compound  symmetry  method  remark  result
tetragonal MgGa2SnN4  I-42m  vdW-DF-cx  -  orientationally averaged effective hole mass (harmonic average) 0.374 m₀
rhombohedral BaSrSbCl  R3m  DFT-PBEsol  -  orientationally averaged effective hole mass (harmonic average) 0.503 m₀; shear modulus (VRH average) 11.42 GPa; E_VRH 29.47 GPa; elastic modulus C11 44.88 GPa; elastic modulus C12 21.40 GPa
CsAgC2  P4/mmm  DFT-r2SCAN  doubtful  orientationally averaged effective hole mass (harmonic average) 0.889 m₀
trigonal ordered Mg0.5Cd0.5Be2Te3  P3m1  MS0  -  orientationally averaged effective hole mass (harmonic average) 0.404 m₀
rhombohedral ordered Mg0.5Zn0.5Se  R3m  DFT-PBEsol  -  orientationally averaged effective hole mass (harmonic average) 0.309 m₀; shear modulus (VRH average) 19.78 GPa; E_VRH 53.04 GPa; elastic modulus C11 87.49 GPa; elastic modulus C12 40.91 GPa
BaSrF4  P4/mmm  DFT-HSE06  doubtful  orientationally averaged effective hole mass (harmonic average) 2.770 m₀
Ba3Zn2O5  Immm  DFT-HSE06  doubtful  orientationally averaged effective hole mass (harmonic average) 1.732 m₀
monoclinic AgZnScSe3  Cm  DFT (LDA)  doubtful  orientationally averaged effective hole mass (harmonic average) 0.825 m₀
cubic CaSc2O4 (calcium scandate)  Fd-3m  mBJ  -  orientationally averaged effective hole mass (harmonic average) 1.769 m₀
orthorhombic InGaAlP3  Imm2  DFT (LDA)  -  orientationally averaged effective hole mass (harmonic average) 0.228 m₀
tetragonal Ba2SeH2  I4/mmm  DFT-r2SCAN  doubtful  orientationally averaged effective hole mass (harmonic average) 2.424 m₀
triclinic Bi2In2S3O3  P1  DFT-r2SCAN  -  orientationally averaged effective hole mass (harmonic average) 1.187 m₀; highest Gamma-point phonon wavenumber of the calculated cell 543.5 cm^-1; mixing enthalpy with respect to R-3 BiInO3 and R-3 BiInS3 90.80 meV per atom
monoclinic ordered Na0.4K0.6Br  C2/m  rev-vdW-DF2  -  orientationally averaged effective hole mass (harmonic average) 1.236 m₀
tetragonal BeZnSnSiAs4  I-4  DFT-r2SCAN  -  orientationally averaged effective hole mass (harmonic average) 0.172 m₀
monoclinic CsLiMgTe2  C2/m  r²SCAN+rVV10  doubtful  orientationally averaged effective hole mass (harmonic average) 0.695 m₀
monoclinic MgPbP2O8  C2/m  DFT-PBEsol  -  orientationally averaged effective hole mass (harmonic average) 2.034 m₀; shear modulus (VRH average) 50.64 GPa; E_VRH 124.0 GPa; νH 0.225; polycrystalline longitudinal sound velocity 5.423 km s⁻¹
orthorhombic ordered RbAuSe1.5S0.5  Amm2  DFT-r2SCAN  doubtful  orientationally averaged effective hole mass (harmonic average) 3.923 m₀
trigonal Pb3Sn3S2Se4  P-3m1  LAK  doubtful: the gap is so narrow that the bands may be inverted  orientationally averaged effective hole mass (harmonic average) 0.122 m₀
KTaF6  R-3m  DFT-PBEsol  -  orientationally averaged effective hole mass (harmonic average) 3.743 m₀; shear modulus (VRH average) 4.45 GPa; E_VRH 12.18 GPa; elastic modulus C11 27.34 GPa; elastic modulus C12 20.78 GPa
tetragonal NaSr2NSe  P4/mmm  LMBJ  doubtful  orientationally averaged effective hole mass (harmonic average) 0.575 m₀
rhombohedral YInSSe  R3m  optB88-vdW  -  orientationally averaged effective hole mass (harmonic average) 0.306 m₀
triclinic TlHSiF6  P1  DFT-PBEsol  doubtful  orientationally averaged effective hole mass (harmonic average) 2.710 m₀
Al3GaSnSb2Te  Cm  DFT-PBEsol  -  orientationally averaged effective hole mass (harmonic average) 0.161 m₀; highest Gamma-point phonon wavenumber of the calculated cell 327.5 cm^-1; mixing enthalpy with respect to I-42m Ga4SnSb2Te and I-42m Al4SnSb2Te 1.031 meV per atom
rhombohedral RbAuICl  R3m  WC  -  orientationally averaged effective hole mass (harmonic average) 1.620 m₀